Calculated properties

We ran PBEsol+U on ZrTiO4 (I41md, No. 109) (at 12 GPa) and found that its hole effective mass m_h* harmonically averaged over directions is 1.823 m_0.
When LuSiNO2 (Imma, No. 74) (on the lattice of LuTiNO2) is calculated with hybrid DFT (HSE06), the calculated bandgap is 2.64 eV.
We ran MEAM (force field) on Ag7Cu (R-3m, No. 166) and found that its bulk elastic modulus is 114 GPa.
We ran DFT (PBEsol) on TaIn2O4 (Imma, No. 74) and found that its formation energy per atom is -1.81 eV/atom.